Simulation summary

When AlBNP in P3m1 (-0.75% isotropic strain within the (0001) plane) is calculated with HSE12s, the calculated minimum direct band gap is 2.265 eV. We ran r2SCAN on Pb$_5$SiC$_2$ in R3m and found that its lowest zone-centre optic mode frequency (negative when imaginary) is 15.69 1/cm. When PtSnHf$_2$Se$_8$ in P2/m (+1.2% [100] uniaxial strain) is calculated with r²SCAN+D3(BJ), the V/N is 24.9 A^3/atom. We ran PBEsol+SOC on CoPd5 in P-62m and found that its calculated band gap is 0.00 eV. When SnPd$_2$Ti in I4/mmm is calculated with AM05, the ΔH$_f$ is -0.66 eV per atom. When cadmoselite (CdSe) (at a pressure of 4 GPa) is calculated with WC, the calculated band gap is 0.58 eV. Experimentally, CdSe (P63mc) at ambient pressure has a band gap of 1.7 eV (bulk). We ran MACE-MPA-0 (machine-learned potential) on Zn$_2$Mg$_3$S$_3$Se$_2$ in Cm and found that its ΔH$_f$ is -1.10 eV per atom. When Ba$_4$SiGe in R-3m is calculated with PBEsol, the V/N is 40.1 A^3/atom. We ran optB86b-vdW on NiPSe in Pmn2$_1$ and found that its near-Fermi-level density of states (DOS, window half-width ≈ 0.2 eV) is 0.561 states/eV per atom. We ran N12 on Ni$_2$TaSi$_2$ in I4/mmm and found that its near-Fermi-level density of states (DOS, window half-width ≈ 0.2 eV) is 0.439 states/eV per atom. We ran HSE06 on BaGeAs$_2$O$_8$ in C2/m and found that its average nearest-neighbor distance at the 6-coordinate Ge site is 1.879 Å. When ZnHf$_4$C$_2$S in P-6m2 is calculated with PBEsol, the ΔH$_f$ is -1.01 eV per atom. We ran RS-DDH+SOC on BiNaTe$_2$ in R3m and found that its calculated band gap is 0.65 eV. We ran LDA on HgW$_3$ in Pm-3n (keeping the Ta$_3$Hg lattice) and found that its near-Fermi-level density of states (DOS, window half-width ≈ 0.2 eV) is 0.437 states/eV per atom. When GaAlBSb3 in Cm is calculated with PET-OMat-S (machine-learned potential), the V/N is 26.1 A^3/atom. When Ga$_3$ZnSr$_3$Si$_2$ in P-62m is calculated with revTPSS, the ΔH$_f$ is -0.35 eV per atom. We ran r2SCAN on ScInGa2N4 in P3m1 (at 4.5 GPa) and found that its V/N is 12.9 A^3/atom. We ran PET-OMat-S (machine-learned potential) on Ta2W2MoN5 in P3m1 and found that its B$_0$ is 344 GPa. We ran r²SCAN+D3(BJ)-ATM on GaCdMg$_2$Ba in I4mm and found that its V/N is 27.1 A^3/atom. When CdMg$_3$S$_4$ in P-43m (-1.5% [001] uniaxial strain) is calculated with LDA, the V/N is 22.8 A^3/atom. When Na$_2$KP in Fm-3m is calculated with LDA, the elastic constant C$_{44}$ is 20.90 GPa, the Poisson's ratio from the Hill-averaged bulk and shear moduli is 0.243, the longitudinal sound speed in the polycrystalline material is 4.878 km/s, the polycrystalline shear wave velocity is 2.843 km/s and the elastic Debye temperature θ$_D$ is 336.9 K. When ZrRb$_2$ClI$_3$Br$_2$ in Cm is calculated with PBEsol, the V/N is 37.1 A^3/atom. We ran HSE06 on β-AuTi$_3$ in Pm-3n and found that its near-Fermi-level density of states (DOS, window half-width ≈ 0.2 eV) is 0.595 states/eV per atom. When ScCs$_2$Cl$_5$ in P4/mmm is calculated with WC, the ΔH$_f$ is -2.34 eV per atom.